Calculated properties

crystal, space group, method, result
Mg2Co3Zn, "R-3m, rhombohedral", r2SCAN, average volume per atom 13.8 Å3/atom
Y2SbS, "R-3m, rhombohedral", r²SCAN+rVV10, 11 component of the elastic stiffness tensor in Voigt notation 138 GPa; 12 component of the elastic stiffness tensor in Voigt notation 37.7 GPa; 13 component of the elastic stiffness tensor in Voigt notation 59.9 GPa; 33 component of the elastic stiffness tensor in Voigt notation 126 GPa; 44 component of the elastic stiffness tensor in Voigt notation 70.3 GPa; 14 component of the elastic stiffness tensor in Voigt notation 22.2 GPa
KAgZnBr4, "P21/m, monoclinic", r²SCAN+rVV10 shifted to the HSE06 gap, n_∞ 1.86; optical permittivity ε_opt 3.46; refractive index at 589 nm 1.90; static electronic birefringence 0.040; birefringence at a wavelength of 589 nm 0.041; reciprocal dispersive power 30
Na3LaCe2S6, "C2/m, monoclinic", r²SCAN+rVV10, magnetic moment per atom 0.17 μB per atom